First-principles data

We ran RPBE+D4 on diffusion of the interstitial N along the coincidence interface of Al-terminated θ-CuAl2(001) with two sheets of graphene (surface cell ratio 3:20, relative rotation 15°, residual graphene strain 3.5% / -0.4%) (remark: the same calculation in r2SCAN missed its lab check; an idealized interface; its electronic state is unsure; its dispersion energy is unsure) and found that its migration barrier E<sub>m</sub>, [010] direction is 1.28 eV, its migration barrier E<sub>m</sub>, [-100] direction is 1.28 eV, its excess migration barrier over bulk for the easiest direction is -0.32 eV and its migration barrier in the easiest direction minus the bulk's, plus the segregation energy is -0.27 eV. When Ga hopping between interstitial positions in MoP (P-6m2) is calculated with PBEsol on r²SCAN geometries (remark: not checked against measurements), the barrier to migration parallel to the (001) plane is 0.81 eV, the 3D migration barrier is 1.00 eV and the transition-state solution energy of Ga, highest saddle, vs. elemental bulk Ga is 6.30 eV. When In migration by the vacancy mechanism in Ni3Si (Pm-3m) (starting from In on Ni's site and a vacancy of Ni, whose lowest pair has In moved to Si's site) is calculated with PBEsol on r²SCAN geometries (remark: not checked against measurements; an upper bound; activation energies built on it missed their lab check), the 3D migration barrier is 1.31 eV and the energy of the highest solute–vacancy exchange transition state above the lowest-energy solute–vacancy pair is 0.43 eV. When Ge hopping between interstitial positions in Ta<sub>5</sub>N<sub>6</sub> (P6<sub>3</sub>/mcm) is calculated with RPBE on r²SCAN geometries (remark: not checked against measurements; a lower path may be missing; may be a little too low, as the path may rely on the cell's periodic images), the barrier to migration parallel to the (001) plane is 2.96 eV, the upper-bound activation energy for migration in three dimensions is 6.33 eV and the transition-state solution energy of Ge, highest saddle, vs. elemental bulk Ge is 7.73 eV. When diffusion of the pair of substitutional P and a vacancy on Si sites along the (011) twin boundary in C54 TiSi2 (conventional cell with a the shortest and c the longest edge) is calculated with RPBE (remark: not checked against measurements), the migration barrier E<sub>m</sub>, [100] direction is 0.95 eV, the migration barrier E<sub>m</sub>, [01-1] direction is 0.95 eV, the excess migration barrier over bulk for the easiest direction is 0.34 eV and the migration barrier in the easiest direction minus the bulk's, plus the segregation energy is -0.08 eV. We ran RPBE on r²SCAN geometries on Au diffusion by exchange with a vacancy in RhAl (Pm-3m) (substitutional on the Al site, paired with V_Al) (remark: not checked against measurements; activation energies built on it missed their lab check) and found that its 3D migration barrier is 2.33 eV and its energy of the highest solute–vacancy exchange transition state above the lowest-energy solute–vacancy pair is 2.33 eV. We ran optB86b-vdW on r²SCAN geometries on Nb diffusion by exchange with a vacancy in RuSi (Pm-3m) (substitutional on the Si site, paired with V_Si) (remark: not checked against measurements; activation energies built on it missed their lab check) and found that its 3D migration barrier is 3.86 eV and its energy of the highest solute–vacancy exchange transition state above the lowest-energy solute–vacancy pair is 3.86 eV. When diffusion of the interstitial N along the coincidence interface of C54 TiSi2(001) with Si-terminated 3C-SiC(111) (3 surface cells matched to 7, twisted by 10.7°, SiC under 1.6% and 1% strain, shortest axis taken as a and longest as c) is calculated with PBEsol (remark: the same calculation in r2SCAN missed its lab check; an idealized interface), the migration barrier E<sub>m</sub>, [110] direction is 2.28 eV, the migration energy barrier for the in-plane direction perpendicular to [110] is 2.28 eV, the excess migration barrier over bulk for the easiest direction is 1.47 eV and the migration barrier in the easiest direction minus the bulk's, plus the segregation energy is -0.86 eV. When Zr diffusion by exchange with a vacancy in TaN (P-62m) (substitutional on the Ta site, paired with V_Ta) is calculated with r2SCAN (remark: not checked against measurements; activation energies built on it missed their lab check), the barrier to migration parallel to the (001) plane is 3.58 eV, the upper-bound activation energy for migration in three dimensions is 4.06 eV and the energy of the highest solute–vacancy exchange transition state above the lowest-energy solute–vacancy pair is 2.73 eV. We ran PBEsol on Sb migration by the interstitial mechanism in HfSiO4 (I41/amd) (path: the lowest for long-range travel along one line, charge +3) (remark: not checked against measurements) and found that its E<sub>mig</sub> is 1.44 eV. We ran optB86b-vdW on r²SCAN geometries on Be diffusion by exchange with a vacancy in OsAl (Pm-3m) (substitutional on the Os site, paired with V_Os) (remark: not checked against measurements; an upper bound; activation energies built on it missed their lab check) and found that its 3D migration barrier is 2.75 eV and its energy of the highest solute–vacancy exchange transition state above the lowest-energy solute–vacancy pair is 2.38 eV. When vacancy-mediated diffusion of substitutional W paired with a vacancy on the Al sublattice along the Σ3 (111)[1-10] symmetric tilt boundary of CsCl-type IrAl is calculated with r2SCAN (remark: not checked against measurements), the migration barrier E<sub>m</sub>, [1-10] direction is 2.09 eV, the migration barrier E<sub>m</sub>, [11-2] direction is 2.09 eV, the excess migration barrier over bulk for the easiest direction is -1.96 eV and the migration barrier in the easiest direction minus the bulk's, plus the segregation energy is -2.78 eV. We ran r2SCAN on interstitial N hopping along the Σ5 (310)[001] symmetric tilt grain boundary in RuAl with the CsCl structure (remark: not checked against measurements) and found that its migration barrier E<sub>m</sub>, [001] direction is 0.99 eV, its migration barrier E<sub>m</sub>, [1-30] direction is 2.33 eV, its excess migration barrier over bulk for the easiest direction is -0.98 eV and its migration barrier in the easiest direction minus the bulk's, plus the segregation energy is -1.63 eV. We ran PBEsol on vacancy-mediated diffusion of substitutional W paired with a vacancy on the Ni sublattice along the Σ3 (112)[1-10] symmetric tilt boundary of CsCl-type NiAl (remark: not checked against measurements; a lower path may exist) and found that its migration barrier E<sub>m</sub>, [1-10] direction is 2.69 eV. We ran PBEsol on C hopping between interstitial positions in AlAs (path: the lowest for long-range travel, charge -2) (remark: not checked against measurements) and found that its E<sub>mig</sub> is 1.02 eV. When diffusion of the pair of substitutional Ni and a vacancy on Cu sites along the (112)[1-10] symmetric tilt grain boundary in θ-CuAl2 is calculated with r2SCAN (remark: not checked against measurements; a path might leave an antisite behind; a lower path may exist), the migration barrier E<sub>m</sub>, [1-10] direction is 2.57 eV, the migration barrier E<sub>m</sub>, [11-1] direction is 2.57 eV, the excess migration barrier over bulk for the easiest direction is 1.05 eV and the migration barrier in the easiest direction minus the bulk's, plus the segregation energy is 0.04 eV. We ran RPBE on r²SCAN geometries on Si diffusion by exchange with a vacancy in HfB<sub>2</sub> (P6/mmm) (substitutional on the Hf site, paired with V_Hf) (remark: not checked against measurements; activation energies built on it missed their lab check) and found that its barrier to migration parallel to the (001) plane is 4.49 eV, its upper-bound activation energy for migration in three dimensions is 7.99 eV and its energy of the highest solute–vacancy exchange transition state above the lowest-energy solute–vacancy pair is 4.49 eV. We ran r2SCAN on Au hopping between interstitial positions in bixbyite Sc<sub>2</sub>O<sub>3</sub> (path: the lowest for long-range travel, charge +1) (remark: not checked against measurements) and found that its E<sub>mig</sub> is 1.27 eV.